Calculated properties

PBEsol gives a (1 1 0)-oriented surface of Au2Cu3 (Immm, #71) (8.6 Å thick film) a density of electronic states g(E) within roughly 0.2 eV on either side of the Fermi level of 0.327 states/eV per atom.